Computed values

With rev-vdW-DF2, we obtain for an ordered monolayer of the phosphonic acid C8H19O3P (R-PO(OH)2 → RPO3H* + ½ H2, R = octyl) on bare (100) surface of TiN (remark: this kind of calculation missed its lab check) a coverage Γ of lowest E per molecule (tested at 3.2, 3.74 and 4.48) of 4.48 molecules/nm². Calculations on O⁻ formation from gaseous TiOI by electron-induced ion-pair dissociation, leaving TiI⁺ with B2GP-PLYP-D3(BJ)//ωB97X-D3(BJ) (remark: not checked against measurements) yield a thermodynamic threshold energy at 0 K of 12.64 eV.